Calculated properties

Mg2Y3Tl [P-3m1] / DFT-PBEsol (remark: without LO-TO splitting) / highest optical phonon frequency at Γ: 232 1/cm
C10H16N2O3Se4 [C2/c, monoclinic], in the unit cell of C10H16N2O3S4 / r²SCAN+D3(BJ) (remark: without LO-TO splitting) / highest optical phonon frequency at Γ: 3221 1/cm